Crystal, System, Functional, Remark, Energy relative to 0.875 perovskite SrTiO3 + 0.125 rutile TiO2 [meV per formula unit]
perovskite SrTiO3 with 1 Sr vacancy and 1 O vacancy in 8 formula units, "lowest arrangement found, stress-free", HSE06 on r2SCAN+rVV10 geometries, not checked against measurements, 281.3